First-principles data

When an Al atom (bonded to 5 O at 1.79 to 2.05 Å; 5.5 Å into the amorphous Al2O3 from the electrode's outer plane) in a stack of amorphous Al2O3 sandwiched between two W(110) electrodes is calculated with r2SCAN ΔSCF (remark: atoms' shifts narrowly missed their lab check; one small model of the interface; the stack has a lower, rebuilt form; the oxide's binding energies are probably too high), the core-level Al 2p binding energy (from the Fermi level, calibrated to one measured line) is 76.03 eV. We ran PBEsol ΔSCF on r2SCAN geometries on an Al atom (bonded to 6 O at 1.88 to 2.02 Å; 3.0 Å into the amorphous Al2O3 from the electrode's outer plane) in a stack of amorphous Al2O3 capacitor with Mo(110) electrodes and 6.2 excess O atoms per nm² (remark: atoms' shifts narrowly missed their lab check; one small model of the interface; the stack has a lower, rebuilt form; the oxide's binding energies are probably too high) and found that its core-level Al 2p binding energy (from the Fermi level, calibrated to one measured line) is 75.21 eV. When an Al atom (bonded to 8 Ti at 2.75 to 3.11 Å and 2 Hf at 3.01 to 3.22 Å; in the electrode's outer plane) in a stack of amorphous HfO2 sandwiched between Ti3AlC(001) electrodes is calculated with PBEsol ΔSCF on r2SCAN geometries (remark: atoms' shifts narrowly missed their lab check; one small model of the interface; the stack's own moments are left out), the core-level Al 2p binding energy (from the Fermi level, calibrated to one measured line) is 72.28 eV. We ran PBEsol ΔSCF on r2SCAN geometries on an Al atom (bonded to 5 O at 1.78 to 2.09 Å; 2.1 Å from the defect's centre; 3.8 Å into the amorphous Al2O3 from the electrode's outer plane) at interstitial H (2.5 Å into the amorphous Al2O3 from the electrode's outer plane) in a stack of amorphous Al2O3 film with TiN(001) top and bottom electrodes and 5.2 × 10¹⁴ cm⁻² of extra oxygen (remark: atoms' shifts narrowly missed their lab check; one small model of the interface; the stack has a lower, rebuilt form; the oxide's binding energies are probably too high) and found that its core-level Al 2p binding energy (from the Fermi level, calibrated to one measured line) is 74.65 eV. We ran HSE06 ΔSCF on an Al atom (bonded to 5 O at 1.80 to 2.06 Å; 1.7 Å into the amorphous HfO2 from the SiO2/HfO2 interface nearest the channel's upper face) in a stack of Al-doped HfO2/SiO2 on Si(001) (remark: atoms' shifts narrowly missed their lab check; one small model of the interface) and found that its core-level Al 2p binding energy (from the valence band maximum of Si, calibrated to one measured line) is 75.13 eV. We ran LAK ΔSCF on r2SCAN geometries on an Al atom (bonded to 3 O at 1.74 to 1.83 Å and 1 Pt at 2.46 Å; 2.3 Å into the amorphous Al2O3 from the electrode's outer plane) in a stack of amorphous Al2O3 between Pt(111) electrodes (remark: atoms' shifts narrowly missed their lab check; one small model of the interface; the oxide's binding energies are probably too high) and found that its core-level Al 2p binding energy (from the Fermi level, calibrated to one measured line) is 73.41 eV. We ran r2SCAN ΔSCF on HSE06 geometries on the mean line of the regular Al atoms inside the amorphous Al2O3 in a stack of amorphous Al2O3 on amorphous Si3N4 (remark: one small model of the interface) and found that its core-level Al 2p binding energy (from the valence band maximum of amorphous Si3N4, calibrated to one measured line) is 74.96 eV. We ran LAK ΔSCF on r2SCAN geometries on an added Al atom (bonded to 1 O at 1.86 Å and 5 N at 2.02 to 2.10 Å; in the electrode's outer plane against the amorphous HfO2) at Al on Ti's site (in the electrode's outer plane against the amorphous HfO2) in a stack of amorphous HfO2 and amorphous SiO2 between TiN(001) electrodes with 1.7 more O per nm² (remark: atoms' shifts narrowly missed their lab check; one small model of the interface; the oxide's binding energies are probably too high) and found that its core-level Al 2p binding energy (from the Fermi level, calibrated to one measured line) is 74.74 eV. When an added Al atom (bonded to 5 O at 1.76 to 1.92 Å; 3.1 Å into the amorphous HfO2 from the electrode's outer plane) at Al on Hf's site (3.1 Å into the amorphous HfO2 from the electrode's outer plane) in a stack of amorphous HfO2 film with TiN(001) top and bottom electrodes and 5.2 × 10¹⁴ cm⁻² of extra oxygen is calculated with LAK ΔSCF on r2SCAN geometries (remark: atoms' shifts narrowly missed their lab check; one small model of the interface; the stack has a lower, rebuilt form; includes a wider rearrangement of the stack; the oxide's binding energies are probably too high), the core-level Al 2p binding energy (from the Fermi level, calibrated to one measured line) is 73.98 eV. We ran r2SCAN ΔSCF on HSE06 geometries on the mean line of the regular Al atoms inside the Al0.5Ga0.5N in a stack of Al0.5Ga0.5N grown pseudomorphically on GaN(0001) (remark: one small model of the interface; the alloy is an ordered stand-in) and found that its core-level Al 2p binding energy (from the valence band maximum of GaN, calibrated to one measured line) is 72.25 eV. We ran HSE06 ΔSCF on HSE06+D3(BJ) geometries on the mean line of the regular Al atoms inside the amorphous Al2O3 in a stack of amorphous Al2O3 on SnO(001) (remark: one small model of the interface) and found that its core-level Al 2p binding energy (from the valence band maximum of SnO, calibrated to one measured line) is 75.21 eV. When the mean line of the regular Al atoms inside the amorphous Al2O3 in a stack of Al2O3/InP(001) stack (In-terminated substrate) is calculated with r2SCAN ΔSCF on HSE06 geometries (remark: one small model of the interface), the core-level Al 2p binding energy (from the valence band maximum of InP, calibrated to one measured line) is 73.67 eV.